Simulation summary

the aqueous equilibrium [VCl(H2O)5]²⁺ ⇌ [VCl(OH)(H2O)4]⁺ + H⁺ by ωB97M-V/SMD//B3LYP-D4 with 12 explicit outer waters (remark: this method missed its lab check; the method's mean absolute error on like measurements is 1.6 log units) -> pKa (25 °C) 0.6, standard-state reaction Gibbs free energy (25 °C) 3.6 kJ/mol
bare monoclinic HfO2(-111), ordered monolayer of the phosphonic acid C12H11O3P (R-PO(OH)2 → RPO3H* + H*, R = biphenyl-4-yl, H* on a surface anion), 4.58 molecules per nm², 2 per cell by optB88-vdW on rev-vdW-DF2 geometries (remark: not checked against measurements; a proton has passed between the heads, so the equation gives their average form) -> grafting energy per molecule from the vapour onto the ungrafted surface (favourable when negative) -3.55 eV